DFT results

derived from AMSET without the carriers' screening of phonons (r2SCAN's bands fitted to HSE06's, with spin-orbit coupling), and from the phonons' Boltzmann equation (r2SCAN) run on rhombohedral Cd4ZnSe5 (R3m, No. 160) finished: maximum n-type thermoelectric figure of merit at 900 K (κ_L scaled from 300 K) = 0.298
derived from AMSET without the carriers' screening of phonons (r2SCAN's bands fitted to HSE06's, with spin-orbit coupling), and from the phonons' Boltzmann equation (r2SCAN) run on orthorhombic distrontium silicide finished: maximum n-type thermoelectric figure of merit at 900 K (κ_L scaled from 300 K) = 0.765
derived from AMSET without the carriers' screening of phonons (r2SCAN's bands fitted to HSE06's, with spin-orbit coupling), and from the phonons' Boltzmann equation (r2SCAN+rVV10) run on rhombohedral Cd2SeS (R3m, No. 160) finished: maximum n-type thermoelectric figure of merit at 900 K (κ_L scaled from 300 K) = 0.278
derived from AMSET without the carriers' screening of phonons (r2SCAN's bands fitted to HSE06's, with spin-orbit coupling), and from the phonons' Boltzmann equation (r2SCAN) run on melilite-type Ba2ZnGe2O7 finished: maximum n-type thermoelectric figure of merit at 900 K (κ_L scaled from 300 K) = 0.167